formula; system; theory; remark; line resistance (12 nm trench width) [Ω/μm]
polycrystalline L12 Al3Sc interconnect line with a 1 nm nonconducting liner; trench twice as deep as wide, 295 K, diffuse walls, grain length a third of the conductor's width; r2SCAN + a Boltzmann-Landauer line model; "not checked against measurements; some of the line model's inputs missed their lab checks; the grain boundaries' resistance may depend on the cell"; 3080